BaSrZrTiO6 (space group F-43m), +1.5% uniaxial strain along [001] by rev-vdW-DF2 => strain energy 2.400 meV per atom, σ (uniaxial, tension positive) 3.766 GPa
ordered Zr₀.₅Ti₀.₅O₂ (space group P2/c), (010) plane strained biaxially by -3%, remaining dimensions unchanged by SevenNet-l3i5 (machine-learned potential) => strain energy 32.76 meV per atom, mean in-plane normal stress in the tension-positive convention -16.77 GPa
HgTe₃Zn₂ (space group P1), uniaxial strain ∥ [001]: +2.4% by SevenNet-l3i5+D3(BJ) (machine-learned potential) => strain energy 1.935 meV per atom, σ (uniaxial, tension positive) 0.960 GPa
ordered LaTa₀.₅Nb₀.₅O₄ (space group C2), under biaxial strain of +1.6% in the (100) plane by r2SCAN => strain energy 2.757 meV per atom, mean in-plane normal stress in the tension-positive convention 1.928 GPa
Al₄LaOs (space group Pmma), (010) plane strained biaxially by +2.4%, remaining dimensions unchanged by MACE-MPA-0 (machine-learned potential) => strain energy 13.50 meV per atom, mean in-plane normal stress in the tension-positive convention 4.384 GPa
HgZn4S2Te3 (space group R3m), -0.5% biaxial strain in the (0001) plane by PET-OMAD-S (machine-learned potential) => strain energy 0.403 meV per atom, mean in-plane normal stress in the tension-positive convention -0.493 GPa
Ti3Al (space group P63/mmc), +3.6% shear strain between [1-100] and [0001] by SevenNet-0 (machine-learned potential) => strain energy 1.453 meV per atom, shear stress 0.756 GPa
Cu₂S₄SnZn (space group Ama2), uniaxial strain ∥ [100]: +1.6% by PET-OMat-S (machine-learned potential) => strain energy 0.963 meV per atom, σ (uniaxial, tension positive) 0.949 GPa